Relaxed structures from a DFT study of the reaction Si-H* + WF6 → Si-WF5* + HF (ligand exchange on a hydrogen-ended surface) on 4H-SiC(0001), with one H on each top Si atom

They can include metastable forms, forms that only their symmetry keeps from distorting, and reference structures, such as a clean host or a free molecule. Many lattices were held, and may come from another functional. Learned potentials proposed many of the starting structures, and made any amorphous part.

A slab (48 C, 5 F, 23 H, 48 Si and 1 W atoms), relaxed in r2SCAN+rVV10 with the first 36 atoms held:
125
Lattice="10.6518 0 0 -5.3259 9.2248 0 0 0 27.5" pbc="T T F"
H 0 0 6
H 5.326 0 6
H 2.663 1.537 6
H 7.989 1.537 6
H 0 3.075 6
H 5.326 3.075 6
H -2.663 4.612 6
H 2.663 4.612 6
H 0 6.15 6
H 5.326 6.15 6
H -2.663 7.687 6
H 2.663 7.687 6
C 0 0 7.098
C 5.326 0 7.098
C 2.663 1.537 7.098
C 7.989 1.537 7.098
C 0 3.075 7.098
C 5.326 3.075 7.098
C -2.663 4.612 7.098
C 2.663 4.612 7.098
C 0 6.15 7.098
C 5.326 6.15 7.098
C -2.663 7.687 7.098
C 2.663 7.687 7.098
Si 3.551 0 7.729
Si 8.876 0 7.729
Si 0.888 1.537 7.729
Si 6.214 1.537 7.729
Si -1.775 3.075 7.729
Si 3.551 3.075 7.729
Si 0.888 4.612 7.729
Si 6.214 4.612 7.729
Si -1.775 6.15 7.729
Si 3.551 6.15 7.729
Si -4.438 7.687 7.729
Si 0.888 7.687 7.729
C 8.875 0.002 9.616
C 0.886 1.534 9.611
C 6.211 1.54 9.615
C -1.777 3.078 9.614
C 3.552 3.075 9.616
C 0.893 4.612 9.615
C 6.213 4.615 9.62
C -1.774 6.148 9.617
C 3.554 6.15 9.62
C 0.892 7.687 9.612
C 6.213 7.684 9.62
C -1.777 9.22 9.613
Si 2.662 1.535 10.235
Si 7.986 1.542 10.241
Si 0.001 3.074 10.234
Si 5.326 3.079 10.25
Si -2.665 4.615 10.25
Si 2.668 4.613 10.249
Si 0.005 6.151 10.24
Si -2.664 7.681 10.247
Si 2.667 7.688 10.247
Si 0 9.223 10.236
Si 5.324 9.222 10.244
Si 5.327 6.149 10.257
C 2.661 1.534 12.107
C 7.985 1.544 12.12
C 0.002 3.074 12.107
C 5.326 3.08 12.138
C -2.665 4.616 12.139
C 2.671 4.613 12.137
C 0.008 6.152 12.117
C -2.665 7.679 12.134
C 2.668 7.688 12.134
C 0 9.221 12.11
C 5.323 9.222 12.128
C 5.326 6.149 12.154
Si 7.099 0.005 12.749
Si -0.891 1.543 12.745
Si 4.434 1.53 12.739
Si 1.775 3.07 12.744
Si -0.878 4.613 12.742
Si 1.777 0 12.751
Si 7.101 3.077 12.776
Si 4.442 4.614 12.796
Si 7.097 6.148 12.793
Si 1.778 6.151 12.766
Si -0.884 7.685 12.753
Si 4.44 7.687 12.783
C 1.777 0.001 14.632
C 7.094 0.012 14.629
C 4.429 1.52 14.608
C -0.894 1.551 14.623
C 1.773 3.063 14.623
C -0.865 4.614 14.611
C -0.883 7.683 14.64
C 7.101 3.079 14.68
C 4.44 4.609 14.725
C 7.102 6.146 14.722
C 1.781 6.153 14.661
C 4.438 7.698 14.703
Si 5.323 0.002 15.248
Si 2.666 1.534 15.246
Si 0.003 3.077 15.243
Si 0.009 0.039 15.255
Si 7.993 1.534 15.266
Si 5.313 3.025 15.281
Si -2.612 4.601 15.282
Si 2.636 4.591 15.276
Si 0.001 6.146 15.261
Si -2.649 7.707 15.272
Si 2.64 7.711 15.275
Si 5.317 6.162 15.357
H 5.32 0.015 16.737
H 0.041 0.16 16.724
H 2.678 1.54 16.735
H 5.216 2.816 16.74
H 0 3.083 16.732
H -2.391 4.589 16.743
H -0.021 6.132 16.75
H 8.014 1.503 16.755
H 2.549 4.503 16.75
H -2.62 7.767 16.756
H 2.572 7.794 16.751
F 6.216 4.587 17.512
F 3.524 6.135 18.034
W 5.365 6.121 18.162
F 5.13 7.941 18.307
F -3.59 6.586 18.71
F 4.984 4.918 19.519

A slab (48 C, 5 F, 23 H, 48 Si and 1 W atoms), relaxed in r2SCAN+rVV10 with the first 36 atoms held:
125
Lattice="10.6518 0 0 -5.3259 9.2248 0 0 0 27.5" pbc="T T F"
H 0 0 6
H 5.326 0 6
H 2.663 1.537 6
H 7.989 1.537 6
H 0 3.075 6
H 5.326 3.075 6
H -2.663 4.612 6
H 2.663 4.612 6
H 0 6.15 6
H 5.326 6.15 6
H -2.663 7.687 6
H 2.663 7.687 6
C 0 0 7.098
C 5.326 0 7.098
C 2.663 1.537 7.098
C 7.989 1.537 7.098
C 0 3.075 7.098
C 5.326 3.075 7.098
C -2.663 4.612 7.098
C 2.663 4.612 7.098
C 0 6.15 7.098
C 5.326 6.15 7.098
C -2.663 7.687 7.098
C 2.663 7.687 7.098
Si 3.551 0 7.729
Si 8.877 0 7.729
Si 0.888 1.537 7.729
Si 6.214 1.537 7.729
Si -1.775 3.075 7.729
Si 3.551 3.075 7.729
Si 0.888 4.612 7.729
Si 6.213 4.612 7.729
Si -1.775 6.15 7.729
Si 3.551 6.15 7.729
Si -4.438 7.687 7.729
Si 0.888 7.687 7.729
C 8.876 0 9.616
C 0.886 1.533 9.614
C 6.211 1.542 9.613
C -1.777 3.079 9.61
C 3.549 3.075 9.616
C 0.891 4.612 9.614
C 6.212 4.615 9.619
C 3.553 6.15 9.619
C -1.773 6.15 9.616
C 0.892 7.689 9.614
C 6.212 7.685 9.62
C -1.777 9.221 9.611
Si 5.324 0.002 10.235
Si 2.662 1.533 10.239
Si 7.988 1.542 10.236
Si -0.001 3.074 10.234
Si 5.323 3.079 10.248
Si -2.664 4.616 10.245
Si 2.666 4.614 10.249
Si 0.006 6.15 10.24
Si -2.664 7.684 10.247
Si 2.667 7.686 10.249
Si 5.324 9.22 10.249
Si 5.325 6.15 10.257
C 5.322 0.003 12.109
C 2.663 1.53 12.115
C 7.988 1.544 12.11
C -0.003 3.072 12.107
C 5.321 3.082 12.135
C -2.664 4.617 12.13
C 2.667 4.614 12.137
C 0.009 6.151 12.118
C -2.665 7.683 12.132
C 2.668 7.686 12.137
C 5.323 9.218 12.137
C 5.325 6.15 12.153
Si 7.097 0.009 12.736
Si 9.761 1.539 12.749
Si 1.771 3.066 12.739
Si -0.88 4.613 12.743
Si -0.881 7.687 12.746
Si 4.435 1.537 12.754
Si 7.101 3.076 12.756
Si 4.437 4.617 12.791
Si 7.1 6.15 12.784
Si 1.777 6.15 12.776
Si 4.438 7.683 12.794
Si -3.55 9.222 12.764
C 7.09 0.022 14.601
C 4.433 1.538 14.644
C 9.757 1.54 14.634
C 1.764 3.053 14.605
C 7.102 3.078 14.643
C -0.87 4.612 14.619
C -0.872 7.688 14.623
C 4.431 4.614 14.716
C -3.541 6.148 14.704
C 1.78 6.15 14.681
C 4.433 7.686 14.723
C -3.55 9.219 14.656
Si 5.33 0.002 15.245
Si 0.003 3.072 15.243
Si 0 0.023 15.28
Si 2.658 1.54 15.259
Si 7.983 1.536 15.251
Si 5.333 3.059 15.277
Si -2.626 4.593 15.259
Si 2.625 4.571 15.278
Si -0.004 6.149 15.264
Si -2.627 7.7 15.27
Si 2.624 7.73 15.278
Si 5.337 6.147 15.351
H 7.976 1.518 16.74
H 2.651 1.565 16.748
H 0.012 3.078 16.732
H 2.499 4.362 16.735
H -2.509 4.526 16.727
H -2.506 7.736 16.742
H 2.484 7.945 16.732
H 0.022 9.217 16.734
H -0.011 0.093 16.764
H 5.35 3.028 16.766
H -0.045 6.147 16.752
F 3.479 6.169 17.423
W 5.199 6.112 18.148
F -4.228 7.491 18.102
F 6.725 5.088 18.234
F 4.518 4.597 18.958
F 4.394 7.286 19.332
